Calculated properties

formula	symmetry	system	functional	result
RuNb7	Im-3m, no. 229	+3% strain applied along the [001] axis	MACE-MPA-0 (machine-learned potential)	strain energy 12.30 meV atom⁻¹; applied uniaxial stress (σ > 0 for tension) 7.416 GPa
CdPb4S4Te	I4/m, no. 87	+1% strain applied along the [100] axis	MACE-MPA-0 (machine-learned potential)	strain energy -0.051 meV atom⁻¹; applied uniaxial stress (σ > 0 for tension) 0.290 GPa
NiPt2PdGe2	P3m1, no. 156	+3% strain along [1-100], no Poisson relaxation	MACE-MPA-0 (machine-learned potential)	strain energy 8.555 meV atom⁻¹; applied uniaxial stress (σ > 0 for tension) 5.725 GPa
AlHf7C2N2	Pmm2, no. 25	-1.5% biaxial strain parallel to (001)	PET-OMAD-S (machine-learned potential)	strain energy 8.787 meV atom⁻¹; half-trace of the in-plane stress tensor (compression negative) -6.355 GPa
Cd5BeTe6	P3m1, no. 156	biaxially strained by +2.4% in the (11-20) plane, cell otherwise fixed	PET-MAD-S 1.6 (machine-learned potential)	strain energy 10.57 meV atom⁻¹; half-trace of the in-plane stress tensor (compression negative) 2.007 GPa
SnPb4Se5	R-3m	-2.4% uniaxial strain along [1-100]	PET-MAD-S 1.6 (machine-learned potential)	strain energy 2.402 meV atom⁻¹; applied uniaxial stress (σ > 0 for tension) -1.054 GPa
AuSi4Sb2	C2/m	+2% biaxial strain in the (001) plane	PET-OMAD-S (machine-learned potential)	strain energy 6.809 meV atom⁻¹; half-trace of the in-plane stress tensor (compression negative) 2.464 GPa
BiCuBaS3	P2_1/m, no. 11	-0.75% strain applied along the [010] axis	DFT (r2SCAN)	strain energy 0.419 meV atom⁻¹; applied uniaxial stress (σ > 0 for tension) -0.651 GPa
IrMnMoGe	F-43m, no. 216	-1% strain applied along the [001] axis	SevenNet-l3i5 (machine-learned potential)	strain energy 0.120 meV atom⁻¹; applied uniaxial stress (σ > 0 for tension) -0.292 GPa
Cu2YO4	I4_1/a, no. 88	+3% biaxial strain parallel to (001)	SevenNet-0 (machine-learned potential)	strain energy 14.25 meV atom⁻¹; half-trace of the in-plane stress tensor (compression negative) 6.518 GPa
Au9In4	P-43m	-1.5% biaxial strain in the (001) plane	PET-OMat-S (machine-learned potential)	strain energy 0.791 meV atom⁻¹; half-trace of the in-plane stress tensor (compression negative) -0.377 GPa
SnZrPb2O6	Pm, no. 6	-0.75% biaxial strain parallel to (001)	SevenNet-l3i5 (machine-learned potential)	strain energy 1.029 meV atom⁻¹; half-trace of the in-plane stress tensor (compression negative) -1.463 GPa
Al4CoIr5	P4/mmm, no. 123	+0.5% biaxial strain parallel to (001)	DFT (PBEsol)	strain energy 0.587 meV atom⁻¹; half-trace of the in-plane stress tensor (compression negative) 1.600 GPa
AgBC4PN3	R3m, no. 160	-2.4% strain applied along the [11-20] axis	PET-OMat-S (machine-learned potential)	strain energy -0.355 meV atom⁻¹; applied uniaxial stress (σ > 0 for tension) -0.149 GPa
Hf2Ti2MoIr3	I-4m2	+1% biaxial strain in the (001) plane	DFT (PBEsol)	strain energy 3.625 meV atom⁻¹; half-trace of the in-plane stress tensor (compression negative) 3.831 GPa
In5PAs4	Imm2, no. 44	+0.75% biaxial strain parallel to (100)	GFN1-xTB (tight binding)	strain energy 0.760 meV atom⁻¹; half-trace of the in-plane stress tensor (compression negative) 0.597 GPa